DFT results

With MACE-MPA-0 (machine-learned potential), we obtain for the (10-10) facet of hexagonal Al3PdNb2 (space group P63/mmc) (thickness t = 9.0 Å) a surface energy γ of 1.84 J/m^2.
With r²SCAN+rVV10, we obtain for the (100) facet of tetragonal Pd2Sc3 (space group P4/mbm) (thickness t = 10.9 Å) (remark: doubtful: it includes the strain energy of another functional's geometry) a surface energy γ of 1.69 J/m^2.
Calculations on the (100) surface of PdAu4Ag3 (space group I4/mmm) (10.1 Å film) with HSE12s (remark: doubtful: it includes the strain energy of another functional's geometry) yield a surface energy γ of 0.94 J/m^2.
With HISS, we obtain for the (101) facet of β-CdAg2I4 (space group I-42m) (thickness t = 22.7 Å) (remark: doubtful: it includes the strain energy of another functional's geometry) a surface energy γ of 0.08 J/m^2.
Calculations on the (10-10) facet of hexagonal Al3AuY3Ge2 (space group P-62m) (thickness t = 12.1 Å) with PET-MAD-S 1.6 (machine-learned potential) yield a surface energy γ of 1.11 J/m^2.
With DFT (LDA), we obtain for the (11-20) facet of hexagonal SnZrScC (space group P-6m2) (thickness t = 6.7 Å) (remark: doubtful: it includes the strain energy of another functional's geometry) a surface energy γ of 2.01 J/m^2.
With DFT-PBEsol, we obtain for the (010) facet of orthorhombic In3ZrHf2 (space group Cmmm) (thickness t = 6.6 Å) a surface energy γ of 1.53 J/m^2.
With MACE-MPA-0 (machine-learned potential), we obtain for the (110) facet of tetragonal AlCo2Ir (space group P4/mmm) (thickness t = 9.2 Å) a surface energy γ of 2.18 J/m^2.
With SevenNet-0 (machine-learned potential), we obtain for the (110) facet of cubic RuTaLiSi (space group F-43m) (thickness t = 10.6 Å) a surface energy γ of 1.11 J/m^2.
Calculations on the (110) surface of ScZr5Ru4 (space group P4/mmm) (9.2 Å film) with DFT-r2SCAN yield a surface energy γ of 1.85 J/m^2.
With DFT-PBEsol, we obtain for the (010) facet of monoclinic ZnAgNiLa2 (space group P21/m) (thickness t = 6.7 Å) a surface energy γ of 1.07 J/m^2.
Calculations on the (100) facet of monoclinic GaIn4P2As3 (space group C2) (thickness t = 14.0 Å) with PET-MAD-S 1.6 (machine-learned potential) yield a surface energy γ of 0.96 J/m^2.